Simulation summary

Q: What does DD-PBE0 on HSE06 geometries give for interstitial Ta in zinc-blende GaAs (F-43m) (charge +1, spin 1, about C3v symmetry)?
A: The net spin on all the As atoms is 0.56 electrons, the net spin on all the Ga atoms is 0.29 electrons and the net spin on all the Ta atoms is 1.16 electrons.